We ran r²SCAN on r²SCAN+rVV10 geometries on a C atom (bonded to 2 H and 2 C; one of 2 alike) of intact adsorbed Ru(EtCp)2 on clean Rh(111) surface (coverage 1.01 per nm²) (remark: partly dissociated, with a bond stretched by over 18%) and found that its max–min spread in initial-state C 1s chemical shifts among like atoms is 0.30 eV.